DFT results

Within CAM-B3LYP, BaSbAsBi in Cm, monoclinic is found to have a volume of 35.6 Å³ per atom.
Within HSE06, Ga₄InN₂As₃ in R3m, rhombohedral (1.5 GPa) is found to have a computed band gap of 0.00 eV.
Within SevenNet-l3i5 (machine-learned potential), CdAu₂GeTe₄ in I4̄, tetragonal is found to have a formation energy of -0.17 eV per atom.
Within PBEsol, Zn₃CdMg₂O₆ in P3m1, trigonal (ε_biax = +1.6% in the (101̄0) plane) is found to have a lowest optical phonon at the zone centre (negative if imaginary) of 55.06 cm⁻¹.
AlAgZr₂ in P4/mmm, tetragonal (uniaxial strain ε = +0.5% along [110]) was studied in HSE06, where its computed band gap equals 0.00 eV.
Ni₄PtZr in F4̄3m, cubic (7.5 GPa) was studied in r2SCAN, where its lowest optical phonon at the zone centre (negative if imaginary) equals 137.7 cm⁻¹.
Within rVV10, NbTa₃C₂Se₄ in Cm, monoclinic is found to have a formation energy of -0.75 eV per atom.
Within HSE06, ZrIr2Pd in P4/mmm (remark: without LO-TO splitting) is found to have a highest zone-center phonon of 218 cm⁻¹.
Within PBEsol, VTaO4 in F222 (remark: not the ground state) is found to have a formation energy of -2.59 eV per atom.
Al₂CuAgO₄ in P6̄m2, hexagonal was studied in r2SCAN, where its formation energy equals -2.24 eV per atom.
Within PET-OMAD-S (machine-learned potential), 2H-AlAuO₂ in P6₃/mmc, hexagonal (remark: without LO-TO splitting) is found to have a highest zone-center phonon of 728 cm⁻¹.
BeS in P63/mmc was studied in HSE03 (remark: doubtful: it includes the strain energy of another functional's geometry), where its energy relative to the wurtzite structure equals 543.9 meV/atom.
Within MACE-MPA-0 (machine-learned potential), MgHg2S3 in Cc (+2.4% uniaxial strain along [010]) is found to have a volume of 25.9 Å³ per atom.
Within EAM (force field), AgNi₇ in Fm3̄m, cubic is found to have a shear modulus (Hill average) of 63.91 GPa, a Young's modulus (Hill average) of 166.9 GPa, an elastic constant C11 of 192.3 GPa, an elastic constant C12 of 119.2 GPa, an elastic constant C44 of 92.88 GPa and a Poisson's ratio (Hill average) of 0.306.
LiIO₃ in P6₃, hexagonal (10 GPa) was studied in PET-MAD-S 1.6+D3(BJ) (machine-learned potential), where its mean lattice thermal conductivity at 300 K equals 6.834 W/(m K), its lattice thermal conductivity across the c axis at 300 K equals 6.393 W/(m K), its lattice thermal conductivity along the c axis at 300 K equals 7.718 W/(m K) and its mean lattice thermal conductivity at 300 K with a single isotope of each element equals 6.852 W/(m K). In the lab, LiIO3 (P63) at ambient pressure shows a thermal conductivity of 0.65 W/(m K) (along c, 300 K). In the lab, LiIO3 (α, P63) at ambient pressure shows a thermal conductivity of 0.65 W/(m K) (single crystal, along c) and a thermal conductivity of 1.27 W/(m K) (single crystal, in the basal plane).
Within PBEsol, YLi₂O₆I in R3̄, rhombohedral (12 GPa) is found to have a lowest optical phonon at the zone centre (negative if imaginary) of 165.9 cm⁻¹, a mean electronic relative permittivity of 3.739, a long-wavelength refractive index (mean over directions) of 1.934 and a birefringence (extraordinary less ordinary index) of 0.027.